We ran transition-state theory on r2SCAN+rVV10 on one In adatom at the triangular-microfaceted B step of the Ag(111) surface (remark: this method missed its lab check on barriers) and found that its Γ<sub>hop</sub> per path for step descent at 25 °C is 3.2e+06 s⁻¹, its Γ<sub>hop</sub> per path for step descent at 100 °C is 4.1e+07 s⁻¹, its Γ<sub>hop</sub> per path for step descent at 250 °C is 7.3e+08 s⁻¹ and its Γ<sub>hop</sub> per path for step descent at 400 °C is 3.6e+09 s⁻¹. We ran transition-state theory on r2SCAN+rVV10 on an isolated Al adatom at the A-type step (square microfacet) of Re(0001) (remark: this method missed its lab check on barriers) and found that its Γ<sub>hop</sub> per path for step descent at 25 °C is 1.8e+06 s⁻¹, its Γ<sub>hop</sub> per path for step descent at 100 °C is 3.4e+07 s⁻¹, its Γ<sub>hop</sub> per path for step descent at 250 °C is 9.3e+08 s⁻¹ and its Γ<sub>hop</sub> per path for step descent at 400 °C is 5.9e+09 s⁻¹. When an isolated Zn adatom at the A-type step (square microfacet) of Au(111) is calculated with transition-state theory on r2SCAN+rVV10 (remark: this method missed its lab check on barriers; only a scale, as the barrier is under 3 kT), the Γ<sub>hop</sub> per path for step descent at 400 °C is 1.5e+11 s⁻¹.